Calculated properties

| formula | symmetry | case | functional | surface energy per unit area [J m⁻²] |
|---|---|---|---|---|
| LaRu2Si2N (1 0 5) | I4/mmm, No. 139 | - | r2SCAN | 1.74 |
| RuIr2Si2 | P-6m2 | (11-23) surface | r2SCAN | 1.11 |